Computed values

adlayer of dmap on Al-terminated θ-CuAl2(001), 1.83 nm² cell, dmap: 1-dimethylamino-2-propoxide / optB88-vdW//rev-vdW-DF2 (remark: not checked against measurements; the surface itself rearranges; at best metastable in rev-vdW-DF2; may be far too high, as forms that rebuild the surface were set aside) / average formation energy per adsorbate at a coverage of 5.5 nm⁻², relative to gas-phase CH₄, H₂O, NH₃ and H₂: 3.98 eV
cubic NiSi₂ (Fm3̄m, cubic), after r2SCAN structural relaxation / PBEsol / average carrier speed at the Fermi level: 8.03 ×10⁵ m/s
electron-induced ion-pair dissociation of gaseous InCl₃(AsH₃) into AsH₃⁺ and InCl₃⁻ / r²SCAN-D4//ωB97X-D3(BJ) (remark: not checked against measurements) / Eth (thermochemical, 0 K): 7.77 eV
one Sn atom on free-standing monolayer 1T-HfS2 with one S vacancy in the upper face, where it lands from above, in a periodic sheet of 47 atoms / r²SCAN+rVV10 (remark: the spin state depends on the k-mesh) / HOMO level, with the atom-side vacuum level as zero: -4.96 eV / LUMO energy relative to the vacuum level on the atom's side: -4.86 eV
NiCp2 adsorbed on α-cristobalite SiO2(101) with 2.4 OSiMe3 and 2.4 OH per nm², coverage 0.61 per nm², reacted: NiC11H13 (with CH3 from the surface, on Si), 2 Ni-C bonds opened / ωB97M-V//r²SCAN+rVV10 (remark: not checked against measurements; one of several forms of this termination; other products may be lower) / reactive chemisorption energy, gas-phase reference (negative = exothermic): -0.23 eV
InGaZnO₄ with an amorphous structure, Ga atom (with a share of the trapped electrons; neighbours O at 1.82, 1.95 and 1.95 Å; nearest metal Zn at 2.81 Å; 1.39 Å from the defect) at an O vacancy (charge 0; the missing O was bonded to 2 In, 1 Ga and 1 Zn; nearest metals Ga at 1.4 Å, In at 2.0 Å, Zn at 2.5 Å, In at 2.7 Å and Zn at 3.2 Å) / r2SCAN (remark: a learned potential made the glass) / sphere-projected s population difference for the same atom (defective minus defect-free): 0.10
Mn at the Σ9 (221)[1-10] symmetric tilt grain boundary in fcc Cu, substituting for Cu, 1.3 solute atoms per nm² / r2SCAN / nearest-neighbor Mn-Cu distance (shortest): 2.41 Å / manganese solute charge by Bader partitioning: 0.77 e / extra boundary-normal displacement of the grains compared with the clean boundary (positive = expansion): 0.02 Å / local magnetic moment on the Mn solute: 4.03 μ_B
unsupported 4-cation-layer ZrO₂ (100) slab cleaved from the centrosymmetric orthorhombic Pbcn phase, pristine surface, indexed using lattice parameters 5.0, 5.6 and 5.2 Å / r²SCAN+rVV10 (remark: not checked against measurements) / polymorph energy of the bulk from which the slab was cut, measured from the monoclinic (P21/c) bulk: 142.5 meV per cation
bare GaAs(110), band of the Hf-Cl stretch of Cl bonded to Hf (the higher in wavenumber of 2 such; one mode per cell) at the reacting site after the step HfCl4 → HfCl3* + Cl*, cell area 1.4 nm² / rev-vdW-DF2 (remark: the product may have lower forms) / harmonic wavenumber: 397 1/cm
aqueous [W(OH)4(H2O)2], octahedral, triplet / B3LYP-D4/C-PCM with 12 explicit outer waters / average tungsten–hydroxide bond distance: 2.005 Å / mean W–O(water) bond distance: 2.223 Å / average hydrogen-bond number ⟨NHB⟩ (donor: solute, acceptor: outer waters): 7.3 / average hydrogen-bond number ⟨NHB⟩ (donor: outer waters, acceptor: solute): 6
MeNH2 adsorbed on bare Ir(111), coverage 0.98 × 10¹⁴ cm⁻², molecular state / r²SCAN+rVV10 (remark: this method missed its lab check) / adsorbate binding energy Eb (more negative = stronger binding): -1.66 eV
gas-phase dissociative attachment (e + MoF₅(NH₂) → NH₂ + MoF₅⁻) / CCSD(T)//ωB97X-D3(BJ) (remark: not checked against measurements; some of this molecule's thresholds have a large triples correction) / Eth (thermochemical, 0 K): -1.08 eV
HfZrO4 (Cmmm), Na on Hf's site / HSE06 / minimum Na–O interatomic distance in charge state +1: 2.15 Å / sodium displacement from the lattice site in the +1 charge state: 0.12 Å / minimum Na–O interatomic distance in charge state 0: 2.10 Å / sodium displacement from the lattice site in the 0 charge state: 0.35 Å / minimum Na–O interatomic distance in charge state -3: 2.21 Å / sodium displacement from the lattice site in the -3 charge state: 0.00 Å
3C-SiC (space group F-43m) doped with 3.0×10²¹ cm⁻³ Bi occupying 6.25% of the Si sites, periodically doped with neutral impurities, r2SCAN cell parameters from before doping, excluding SOC / HSE06 on r²SCAN geometries (remark: this method missed its lab check) / EF − EV: 3.137 eV / electron optical effective mass: 0.405 m₀ / ħω_p: 3.21 eV
amorphous-phase Al₂SiO₅, reaction Si-O + H2O → Si-OH + H-O of one molecule with one Si-O bond, at the bond with the lowest TS energy found / r²SCAN+rVV10 (remark: barely checked against measurements; a learned potential made the glass; probably about 0.2 eV too low, to judge by coupled cluster on molecules; the search is unsure in glasses with a metal; the attacked bond doesn't fully break; includes the molecule's move from another atom, where it may react more easily) / E_act with respect to the molecule's most favorable state next to the bond: 0.33 eV
non-crystalline In–Ga–Zn oxide with [In]:[Ga]:[Zn] = 2:1:2, Ga atom (bonded to 4 O; 2.49 Å from the defect) at interstitial H (charge -1; as H on metal; nearest metals Zn at 1.6 Å, In at 2.1 Å, Zn at 2.5 Å, Ga at 2.5 Å and Zn at 3.2 Å) / LAK on r²SCAN geometries (remark: such values missed their lab check; a learned potential made the glass; usually not the lowest form at this charge; includes a lasting rearrangement of the glass) / ⁷¹Ga quadrupole coupling C_Q (eQV_zz/h): -22.9 MHz
F⁻ production by DEA to gas-phase GeF(NH₂)₂ with Ge(NH₂)₂ as the neutral fragment / r²SCAN-D4//ωB97X-D3(BJ) (remark: not checked against measurements) / Eth (thermochemical, 0 K): 0.15 eV
Lu-doped wurtzite GaN with Lu on 16.7% of cation sites, (0001) film, in-plane biaxial strain -2%, a single quasi-random Ga₄₀Lu₈N₄₈ configuration / r2SCAN (remark: the same calculation in r2SCAN+rVV10 missed its lab check) / εxx^∞ (x ⊥ c): 5.53 / ε∞ (E ∥ c): 5.77
diamond cubic Si (Fd-3m), Al on Si's site next to N on Si's site, charge -1, spin 1/2, about Cs symmetry, nucleus: Si with 4 Si at 2.35 to 2.36 Å, 5.84 Å from the atom with the most spin, mean of 2 alike / PBEsol on HSE06 geometries (remark: the isotropic part lacks core polarization) / isotropic HFCC of ²⁹Si: -20.4 MHz / ²⁹Si anisotropic hyperfine parameter b (with A∥ = a + 2b): -1.77 MHz
free-standing defect-free H-phase MoS₂ monolayer with one Mo adatom, at 6% biaxial tensile strain / r²SCAN+rVV10 (remark: this method missed its lab check) / maximum binding energy over all sites, relative to the free atom (positive = bound): 3.99 eV / energy change on moving one Mo atom from the bulk to its most stable site: 2.00 eV
Sn-doped SiGe (F-43m, 2.2×10²⁰ cm⁻³, 0.926% of Si sites substituted), ordered alloy phase, periodic dopants in the neutral charge state, undoped r2SCAN lattice vectors, spin-orbit effects omitted / LAK on r²SCAN geometries (remark: not checked against measurements) / rms electron–impurity matrix element times supercell volume at momentum transfer 0.38 Å⁻¹, 0.00 eV from the band edge: 23 eV Å³
F_i defect in a W(001)–orthorhombic Hf₀.₅Zr₀.₅O₂–W(001) heterostructure, 1.9 Å from the outermost electrode layer at interface 1, areal density 7.5×10¹³ cm⁻² / HSE06 (remark: one site in one model) / defect-to-electrode electron transfer (Bader charge analysis): -0.53 / Bader partial charge of F: -0.84 e
Ti(CH₃CH(CH₃)OH)(NH) surface species on the N/Ti-terminated (100) facet of TiN / rev-vdW-DF2 / d_C–O of the adsorbed species: 1.47 Å / d_Ti–N of the adsorbed species: 1.81 Å
the gas-phase dissociative electron attachment e⁻ + GeMeBr3 → GeMeBr2 + Br⁻ / ωB97M-V//ωB97X-D3(BJ) (remark: not checked against measurements) / Eth (thermochemical, 0 K): 0.03 eV